compound; space group; system; theory; result
orthorhombic Zn2NBr; Pnma; -; HSE06 hybrid DFT; cell volume per atom 18.4 A^3/atom
monoclinic In7Ga16ReN24; Pm; -; HSE06 hybrid DFT; "volumetric mass density 6.75 g/cm³; energy above the convex hull of competing phases 118 meV per atom"
ScTe2; P-3m1; -; r2SCAN+rVV10; E_form -1.04 eV atom⁻¹
trigonal Ti2ReNi2Ga; P-3m1; (11-20) surface plane; RPBE; RPBE molecular adsorption energy of CO -1.81 eV